amorphous Ga-Zn oxide (Ga:Zn = 1:2), Zn atom (neighbours O at 1.90, 2.00, 2.05 and 2.16 Å; nearest metal Zn at 2.78 Å; 5.09 Å from the defect) at an O vacancy holding one H (charge 0; as H on metal; the missing O was bonded to 1 Ga and 3 Zn; nearest metals Ga at 2.0 Å, Zn at 2.0 Å, Zn at 2.3 Å, Zn at 2.4 Å and Ga at 3.6 Å) | LAK on r²SCAN geometries (remark: not checked against measurements; a learned potential made the glass; the isotropic part lacks core polarization; this form is never the stable one in HSE06) | A_iso(⁶⁷Zn): 7.4 MHz | smallest-magnitude ⁶⁷Zn A-tensor principal component: 7.1 MHz | zinc-67 principal hyperfine parameter A of intermediate magnitude: 7.2 MHz | ⁶⁷Zn hyperfine principal value (largest in magnitude): 7.9 MHz
amorphous Ga-Zn oxide (Ga:Zn = 2:1), Zn atom (neighbours O at 1.92, 1.95, 2.05 and 2.15 Å; nearest metal Ga at 2.95 Å; 5.34 Å from the defect) at an O vacancy holding one H (charge 0; as H on metal; the missing O was bonded to 3 Ga; nearest metals Ga at 2.2 Å, Ga at 2.3 Å, Ga at 2.4 Å, Ga at 2.7 Å and Zn at 3.0 Å) | r²SCAN (remark: not checked against measurements; a learned potential made the glass; the isotropic part lacks core polarization; this form is never the stable one in HSE06) | A_iso(⁶⁷Zn): 7.4 MHz | smallest-magnitude ⁶⁷Zn A-tensor principal component: 7.1 MHz | zinc-67 principal hyperfine parameter A of intermediate magnitude: 7.3 MHz | ⁶⁷Zn hyperfine principal value (largest in magnitude): 7.7 MHz